DFT results

| Crystal | Symmetry | Method | Result |
|---|---|---|---|
| rhombohedral Li$_{16}$Sb$_{2}$N$_{8}$O | R-3, no. 148 | DFT (PBE) | electron effective mass 0.43 m₀ |
| cubic HfCo$_{2}$ | Fd-3m, no. 227 | DFT (LDA) | lowest Γ-point phonon frequency excluding acoustic modes (imaginary reported as negative) 105.2 1/cm |
| monoclinic Al$_{5}$Co$_{2}$MnPtNi | Pm, no. 6 | PET-OMat-S (machine-learned potential) | cell volume per atom 12.5 A^3/atom |
| monoclinic InSc$_{2}$BN$_{4}$ | Cm, no. 8 | DFT (PBEsol) | calculated electronic band gap 0.88 eV |